DFT results

| formula | space group | system | method | largest atomic shift in the host crystal [Å] |
|---|---|---|---|---|
| cubic perovskite CsFeF₃ | - | neutral hydrogen interstitial, 35-atom host supercell | DFT (r2SCAN) | 0.234 |
| TiSi₃C₄ | No. 38 | neutral lithium interstitial, 64-atom host supercell | DFT (r2SCAN) | 0.104 |
| CsF2 | I4/mmm | neutral O interstitial, 30-atom cell | DFT (r2SCAN) | 1.495 |
| Zn₇Se₅Te₂ | No. 160 | neutral interstitial selenium, 42-atom host supercell | DFT (r2SCAN) | 1.720 |
| Pb₈SSe₇ | No. 47 | neutral interstitial sulfur, 32-atom host supercell | DFT (r2SCAN) | 0.976 |
| KGaCr₂O₈ | No. 12 | neutral interstitial potassium, 36-atom host supercell | DFT (r2SCAN) | 0.485 |
| BaSr₂Ag₆ | No. 191 | neutral interstitial silver, 27-atom host supercell | DFT (r2SCAN) | 1.127 |
| CaY₂Cu | No. 123 | neutral interstitial yttrium, 32-atom host supercell | DFT (r2SCAN) | 2.555 |
| Nb₂Pd₉Sb | No. 123 | neutral carbon interstitial, 24-atom host supercell | DFT (r2SCAN) | 0.254 |
| Zr₂TiN | No. 71 | neutral carbon interstitial, 36-atom host supercell | DFT (r2SCAN) | 0.246 |
| Hf₂Nb₂C₃ | No. 2 | neutral interstitial hafnium, 35-atom host supercell | DFT (r2SCAN) | 3.259 |
| MnAu₁₄Ge | No. 38 | neutral interstitial gold, 32-atom host supercell | DFT (r2SCAN) | 2.739 |